Simulation summary

With PBEsol on r2SCAN geometries, we obtain for Na on Ru's site in amorphous Ru50Ti50 (mean over sites) (remark: the same calculation in r2SCAN missed its lab check; a learned potential made the glass; some hops end in hardly any well; only 1 site gave a value; sites were chosen for an easy hop of the host's atom) an activation energy offset from ruthenium self-diffusion by vacancy hopping (migration energy difference minus vacancy binding energy) of -0.76 eV.
Calculations on Ti substituting for Ru in amorphous Ru₇₂B₂₈ (avg. over sites) with r2SCAN (remark: this method missed its lab check; a learned potential made the glass; some hops differ from the host atom's; only 1 site gave a value; sites were chosen for an easy hop of the host's atom) yield an activation energy offset from ruthenium self-diffusion by vacancy hopping (migration energy difference minus vacancy binding energy) of -0.58 eV.